Computed values

CdPb$_5$Se$_6$ [C2/m, monoclinic] was studied in mBEEF (remark: doubtful: it includes the strain energy of another functional's geometry), where its formation energy from the elements equals -0.52 eV per atom.
SrPd$_3$PtAg [R3m, rhombohedral] was studied in HSE06, where its DOS within ~0.4 eV of E$_F$ equals 0.428 states/eV per atom, its maximum zone-centre phonon frequency ω$_{max}$ of the modelled cell equals 248.6 1/cm and its excess enthalpy over a mechanical mixture of F-43m SrPd$_4$Ag and F-43m SrPt$_4$Ag equals 0.336 meV atom⁻¹.
KCaP [P4/nmm] was studied in PET-MAD-S 1.6 (machine-learned potential), where its elastic stiffness constant C$_{44}$ equals 7.61 GPa, its Poisson's ratio from the Hill-averaged bulk and shear moduli equals 0.287, its polycrystalline longitudinal elastic wave velocity v$_l$ equals 4.742 km s⁻¹, its polycrystalline transverse sound velocity equals 2.593 km s⁻¹ and its Debye temperature from elastic constants equals 273.6 K.
Li$_2$HfZnIn$_2$ [I4mm, tetragonal] was studied in PET-OMAD-S (machine-learned potential), where its average volume per atom equals 17.6 A^3/atom.
Within PBEsol, Mg$_2$Rh$_3$In [Cmmm, orthorhombic] (under uniaxial strain of -0.75% in the [100] direction) is found to have a lowest optical phonon frequency at Γ (imaginary shown as negative) of 82.10 1/cm.
Cu3Au-type VIr$_3$ (keeping the TiIr$_3$ lattice) was studied in PBEsol, where its calculated band gap equals 0.00 eV.
Within PET-MAD-S 1.6 (machine-learned potential), Y$_4$Te$_3$S$_4$ [C2/m, monoclinic] is found to have a Hill-averaged shear modulus G$_H$ of 25.51 GPa, a modulus of elasticity (Hill average) of 65.96 GPa, a Poisson's ratio from the Hill-averaged bulk and shear moduli of 0.293, a polycrystalline longitudinal elastic wave velocity v$_l$ of 4.309 km s⁻¹, a polycrystalline transverse sound velocity of 2.332 km s⁻¹ and a Debye temperature from elastic constants of 255.5 K.
Zr2AgGa [P4/mmm] was studied in r²SCAN, where its formation energy from the elements equals -0.33 eV per atom.
Within r²SCAN, YAl$_2$GaN$_4$ [Pm, monoclinic] is found to have a lowest optical phonon frequency at Γ (imaginary shown as negative) of 124.9 1/cm.
Within r2SCAN+D3(BJ)-ATM+SOC, Ti$_4$IrAg [P4/mmm, tetragonal] is found to have a formation energy from the elements of -0.40 eV per atom.
Within HSE06, TaWMo$_2$As$_4$ [Pmm2, orthorhombic] is found to have a DOS within ~0.2 eV of E$_F$ of 0.389 states/eV per atom.
Within PBEsol, LuSc$_3$N$_4$ [P-6m2, hexagonal] (remark: doubtful: the gap is so narrow that the bands may be inverted) is found to have a m$_h$* (harmonic average over directions) of 0.334 m0.
RbKLiRhH6 [P3m1] was studied in r²SCAN, where its lowest optical phonon frequency at Γ (imaginary shown as negative) equals 65.10 1/cm, its average ε$_∞$ equals 2.948 and its polarization-averaged long-wavelength refractive index equals 1.717.
Within PBEsol, Sr$_2$CaS$_3$ [P-3m1, trigonal] is found to have an average volume per atom of 25.1 A^3/atom.
Within r²SCAN, Cs2AuCl [R-3m] is found to have a CBM effective mass of 0.47 m0.
Within r²SCAN, Pd$_2$Cl$_5$F$_3$ [Cm, monoclinic] (biaxial ε$_∥$ = -1.2%, (001) plane) is found to have a longest Pd–neighbour distance in the first coordination sphere of 2.445 angstrom and an ε$_⊥$ (normal to the (001) plane) of 1.342 %.
SrMgPt2Si2 [P-3m1] was studied in PET-OMAD-S (machine-learned potential), where its lowest optical phonon frequency at Γ (imaginary shown as negative) equals 79.03 1/cm.
Within r2SCAN+SOC, Mg$_6$Pd$_2$Zn [P-3m1, trigonal] is found to have a DOS within ~0.2 eV of E$_F$ of 0.281 states/eV per atom.
Ag$_2$TeI$_6$ [R-3, rhombohedral] was studied in HSE12, where its calculated direct band gap equals 2.400 eV.
GaB$_2$P$_3$ [P3m1, trigonal] was studied in rMS-RPBEl, where its average volume per atom equals 14.4 A^3/atom.
Within AM05, Na3Sr3P2Sb [P-62m] (remark: doubtful: it includes the strain energy of another functional's geometry) is found to have a formation energy from the elements of -0.76 eV per atom.
Sc$_2$AlHg [Fm-3m, cubic] (keeping the Sc$_2$AlIn lattice) was studied in r²SCAN, where its avg. NN distance r$_{NN}$ equals 3.002 angstrom and its mean bond length between the Hg site and its 8 nearest neighbours equals 3.002 angstrom.
Within r²SCAN, V$_2$TiO$_5$ [Cmcm, orthorhombic] is found to have a maximum spin magnetic moment on a single atom of 1.580 Bohr magnetons.
Within r²SCAN, Pb2CoZnO2Se2 [P3m1] (remark: not the ground state) is found to have an average volume per atom of 20.6 A^3/atom.
Within HSE06, Ba2AgCu [R3m] is found to have a formation energy from the elements of -0.15 eV per atom.
GaAl3As2PSb [Cm] was studied in r²SCAN (remark: without LO-TO splitting), where its ω$_{max}$(Γ) equals 390 1/cm.
SrScAgSe$_3$ [Cmcm, orthorhombic] was studied in PBEsol, where its lowest optical phonon frequency at Γ (imaginary shown as negative) equals 43.68 1/cm.
Within PBEsol, B1 InAs is found to have a DOS within ~0.4 eV of E$_F$ of 0.509 states/eV per atom and a maximum zone-centre phonon frequency ω$_{max}$ of the modelled cell of 173.6 1/cm.
Within rMS-RPBEl, FrAsN2 [Fd-3m] is found to have a calculated band gap of 0.00 eV.
Within r2SCAN0, CdHg$_3$ZnTe$_5$ [Imm2, orthorhombic] (under 2 GPa) is found to have a calculated band gap of 1.46 eV.
Sr$_2$CaTe$_3$ [P-3m1, trigonal] was studied in SOGGA (remark: without LO-TO splitting), where its ω$_{max}$(Γ) equals 200 1/cm.
LiYTe$_2$ [R3m, rhombohedral] was studied in rVV10, where its Debye temperature from elastic constants equals 96.83 K.